First-principles data

Sc3GeN2 (P63/mmc, hexagonal), neutral scandium vacancy defect (VSc) (3-fold site), 36 atoms/cell / DFT-r2SCAN / density of states within about 0.4 eV of the Fermi level 0.202 states/eV per atom
CuZnCr4S8 (F222, orthorhombic), neutral antisite copper on the sulfur sublattice (CuS) (next to 3 Cr and 1 Cu), 28 atoms/cell / DFT-r2SCAN / density of states within about 0.4 eV of the Fermi level 0.244 states/eV per atom / spin polarisation near the Fermi level 74.56 % / net spin moment of the cell 23 μB / largest spin moment on one atom 2.888 μB
Ba3Sr2Al5Sn (P-6m2, hexagonal) / DFT-r2SCAN / density of states within about 0.4 eV of the Fermi level 0.405 states/eV per atom
Y4Ir2Pd (R-3m, rhombohedral), substitutional zirconium on the yttrium site (ZrY) (7-fold site), site fraction 1/16 / DFT-HSE06 / density of states within about 0.4 eV of the Fermi level 0.433 states/eV per atom
RhCu2Al4 (Cmmm, orthorhombic), neutral antisite copper on the rhodium sublattice (CuRh), 42 atoms/cell / r2SCAN+D3(BJ)-ATM / density of states within about 0.4 eV of the Fermi level 0.207 states/eV per atom
Sc4SnBiN2 (P-6m2, hexagonal), substitutional oxygen on the nitrogen site (ON), site fraction 1/8 / DFT-PBEsol / density of states within about 0.4 eV of the Fermi level 0.442 states/eV per atom
BaIr2RhGa4 (R-3m) / DFT-PBEsol / density of states within about 0.4 eV of the Fermi level 0.436 states/eV per atom
Ca2MgCu3Sn4 (C222, orthorhombic) / r2SCAN+SOC / density of states within about 0.4 eV of the Fermi level 0.347 states/eV per atom
Hf2Co12P7 (P-6), neutral P vacancy (site 1 of 3), 42-atom cell / DFT-PBEsol / density of states within about 0.4 eV of the Fermi level 0.736 states/eV per atom / spin polarisation near the Fermi level -6.07 % / net spin moment of the cell 11.48 μB / largest spin moment on one atom 0.874 μB
HfTi9Ge6 (P312), neutral Hf-on-Ti antisite (site 1 of 4), 32-atom cell / r2SCAN+SOC / density of states within about 0.4 eV of the Fermi level 0.662 states/eV per atom
LaZnSi (P63/mmc, hexagonal) / DFT-r2SCAN / density of states within about 0.4 eV of the Fermi level 0.566 states/eV per atom
Hf4SiN2 (Cmcm, orthorhombic) / DFT-HSE06 / density of states within about 0.4 eV of the Fermi level 0.288 states/eV per atom
BaCuBiAs (P4/nmm), neutral Bi vacancy, 32-atom cell / HLE17 / density of states within about 0.4 eV of the Fermi level 0.616 states/eV per atom
V5InC2 (Immm, orthorhombic) / DFT-PBEsol / density of states within about 0.4 eV of the Fermi level 0.646 states/eV per atom / shear modulus (Hill average) 105.0 GPa / Young's modulus (Hill average) 271.2 GPa / Poisson's ratio (Hill average) 0.292 / longitudinal speed of sound in a polycrystal 7.176 km/s / transverse speed of sound in a polycrystal 3.891 km/s
YPdAl5 (P4/mmm, tetragonal), substitutional zinc on the palladium site (ZnPd), site fraction 1/4 / DFT-PBEsol / density of states within about 0.4 eV of the Fermi level 0.329 states/eV per atom
TiNb2Si6 (C222, orthorhombic) / DFT-PBEsol / density of states within about 0.4 eV of the Fermi level 0.293 states/eV per atom